Calculated properties

Compound & Symmetry & Theory & Remark & Lowest plasmon energy ħω_p (highest-conductivity or averaged polarization) [eV] \\
\hline
Bi17Te2 & R-3m & r2SCAN+rVV10, for the best-conducting or the mean polarisation & above a zero of ε1 at 0.52 eV that is too damped to count & 13.83 \\